First-principles data

LAK on r²SCAN geometries run on amorphous InGaZnO4, O atom (bonded to 2 In, 1 Ga and 1 Zn; 2.93 Å from the defect) at an O vacancy (charge 0; the missing O was bonded to 3 In and 1 Ga; nearest metals In at 1.5 Å, In at 2.1 Å, Ga at 2.5 Å, In at 2.8 Å and Ga at 3.5 Å) (remark: such values missed their lab check; a learned potential made the glass) finished: oxygen-17 quadrupolar coupling C_Q = 4.18 MHz